Formula  Space group  Theory  σ_abs/V for a small spherical nanoparticle in water at λ = 400–700 nm [μm²/μm³]  σ_abs/V for a small spherical nanoparticle in water at λ = 700–1350 nm [μm²/μm³]
Hf2Ir5GaB2  P4/mbm  r²SCAN  11  3.5
GaZnNi  Pmmm  r²SCAN  21  7.1